Simulation summary

Hf2NiSi2 (C2/m), (010) surface, 5.8 Å film by HSEsol -> density of electronic states g(E) within roughly 0.2 eV on either side of the Fermi level 0.529 states/eV per atom